Computed values

According to LAK + Boltzmann transport with a constant mean free path, LaRh3 (R-3m) (r2SCAN lattice parameters and atomic positions) (remark: the same calculation in r2SCAN missed its lab check) has an ordinary low-field Hall coefficient R_H for B ∥ a at 295 K (negative for electrons) of 0.218 ×10⁻¹⁰ m³/C, a low-field ordinary Hall coeff. (295 K, B ∥ c, n-type negative) of 1.15 ×10⁻¹⁰ m³/C and an ordinary R_H at 295 K (low-field limit, directional average, negative if electron-like) of 0.529 ×10⁻¹⁰ m³/C.
At the PBEsol + Boltzmann transport with a constant mean free path level, Y3Zn11 (Immm) (crystal structure from r²SCAN, cell edges a, b, c in order of increasing length) (remark: the same calculation in r2SCAN missed its lab check; a component's sign depends on the scattering that is assumed) shows an ordinary low-field Hall coefficient R_H for B ∥ a at 295 K (negative for electrons) of 4.61 ×10⁻¹⁰ m³/C, an ordinary R_H at 295 K (H ∥ b, low-field limit, negative if electron-like) of 0.542 ×10⁻¹⁰ m³/C, a low-field ordinary Hall coeff. (295 K, B ∥ c, n-type negative) of 0.643 ×10⁻¹⁰ m³/C and an ordinary R_H at 295 K (low-field limit, directional average, negative if electron-like) of 1.93 ×10⁻¹⁰ m³/C.
At the LAK + Boltzmann transport with a constant mean free path level, K (Cmcm) (r2SCAN structure, axes a < b < c) (remark: the same calculation in r2SCAN missed its lab check; in the main functional it relaxed into a higher symmetry) shows an ordinary low-field Hall coefficient R_H for B ∥ a at 295 K (negative for electrons) of -4.88 ×10⁻¹⁰ m³/C, an ordinary R_H at 295 K (H ∥ b, low-field limit, negative if electron-like) of -4.86 ×10⁻¹⁰ m³/C, a low-field ordinary Hall coeff. (295 K, B ∥ c, n-type negative) of -4.80 ×10⁻¹⁰ m³/C and an ordinary R_H at 295 K (low-field limit, directional average, negative if electron-like) of -4.85 ×10⁻¹⁰ m³/C.
At the LAK + Boltzmann transport with a constant relaxation time level, Sr2Nb5O9 (P4/mmm) (r2SCAN lattice parameters and atomic positions) (remark: the same calculation in r2SCAN missed its lab check on Hall coefficients for a constant mean free path; so anisotropic that a polycrystal's value can lie far from the mean) shows an ordinary low-field Hall coefficient R_H for B ∥ a at 295 K (negative for electrons) of -7.09 ×10⁻¹⁰ m³/C, a low-field ordinary Hall coeff. (295 K, B ∥ c, n-type negative) of -2.73 ×10⁻¹⁰ m³/C and an ordinary R_H at 295 K (low-field limit, directional average, negative if electron-like) of -5.64 ×10⁻¹⁰ m³/C.
At the r²SCAN + spin-orbit coupling + Boltzmann transport with a constant relaxation time level, Al8Mo3 (C2/m) (after r2SCAN structural relaxation, unit cell with b < a < c) (remark: the same calculation in r2SCAN missed its lab check on Hall coefficients for a constant mean free path; its Fermi surface is small, so slight doping could change this greatly; it has a gap, or nearly one, in some functional, so may be no metal; a component's sign depends on the scattering that is assumed) shows an ordinary R_H at 295 K (low-field limit, directional average, negative if electron-like) of -710 ×10⁻¹⁰ m³/C.
At the r²SCAN + Boltzmann transport with a constant relaxation time level, ZrRhSn (P-62m) (r2SCAN lattice parameters and atomic positions) (remark: this method missed its lab check on Hall coefficients for a constant mean free path; so anisotropic that a polycrystal's value can lie far from the mean) shows an ordinary low-field Hall coefficient R_H for B ∥ a at 295 K (negative for electrons) of 11.2 ×10⁻¹⁰ m³/C, a low-field ordinary Hall coeff. (295 K, B ∥ c, n-type negative) of 21.8 ×10⁻¹⁰ m³/C and an ordinary R_H at 295 K (low-field limit, directional average, negative if electron-like) of 14.8 ×10⁻¹⁰ m³/C.
At the r²SCAN + Boltzmann transport with a constant relaxation time level, L12 LuPt3 (Pm-3m) (r2SCAN structure) (remark: this method missed its lab check on Hall coefficients for a constant mean free path) shows an ordinary low-field Hall coefficient R_H at 295 K (negative for electrons) of 2.41 ×10⁻¹⁰ m³/C.
According to r²SCAN + Boltzmann transport with a constant relaxation time, Ta2Se3 (P2_1/m) (after r2SCAN structural relaxation, unit cell with b < a < c) (remark: this method missed its lab check on Hall coefficients for a constant mean free path; a component's sign depends on the scattering that is assumed; so anisotropic that a polycrystal's value can lie far from the mean) has an ordinary R_H at 295 K (low-field limit, directional average, negative if electron-like) of 2.78 ×10⁻¹⁰ m³/C.
According to PBEsol + Boltzmann transport with a constant mean free path, C15 YRh2 (r2SCAN lattice parameters and atomic positions) (remark: the same calculation in r2SCAN missed its lab check) has an ordinary low-field Hall coefficient R_H at 295 K (negative for electrons) of 2.63 ×10⁻¹⁰ m³/C.
At the HSE06 + Boltzmann transport with a constant relaxation time level, Zr2Al (I4/mcm) (r2SCAN lattice parameters and atomic positions) (remark: the same calculation in r2SCAN missed its lab check on Hall coefficients for a constant mean free path) shows an ordinary low-field Hall coefficient R_H for B ∥ a at 295 K (negative for electrons) of 0.849 ×10⁻¹⁰ m³/C, a low-field ordinary Hall coeff. (295 K, B ∥ c, n-type negative) of 4.00 ×10⁻¹⁰ m³/C and an ordinary R_H at 295 K (low-field limit, directional average, negative if electron-like) of 1.90 ×10⁻¹⁰ m³/C.
According to LAK + Boltzmann transport with a constant relaxation time, Lu4Ru7Ge6 (Im-3m) (r2SCAN lattice parameters and atomic positions) (remark: the same calculation in r2SCAN missed its lab check on Hall coefficients for a constant mean free path; the mean Hall coefficient's sign depends on the scattering that is assumed) has an ordinary low-field Hall coefficient R_H at 295 K (negative for electrons) of -6.76 ×10⁻¹⁰ m³/C.
According to LAK + Boltzmann transport with a constant mean free path, K2SnBi (Pbcm) (r2SCAN structure, axes c < a < b) (remark: the same calculation in r2SCAN missed its lab check; without dispersion, so weakly bound layers or chains may lie too far apart; a component's sign depends on the scattering that is assumed; so anisotropic that a polycrystal's value can lie far from the mean) has an ordinary low-field Hall coefficient R_H for B ∥ a at 295 K (negative for electrons) of -38.6 ×10⁻¹⁰ m³/C, an ordinary R_H at 295 K (H ∥ b, low-field limit, negative if electron-like) of -36.8 ×10⁻¹⁰ m³/C, a low-field ordinary Hall coeff. (295 K, B ∥ c, n-type negative) of -353 ×10⁻¹⁰ m³/C and an ordinary R_H at 295 K (low-field limit, directional average, negative if electron-like) of -143 ×10⁻¹⁰ m³/C.